Simulation summary

* HfTa₄C₅ (hafnium tantalum carbide) (space group C2/m): PET-MAD-S 1.6 (machine-learned potential) softest optical mode frequency at q = 0 (negative if unstable) 80.86 cm-1